DFT results

BaSr3Ti4O12 (P4/mmm) by r2SCAN+U → bulk modulus 184 GPa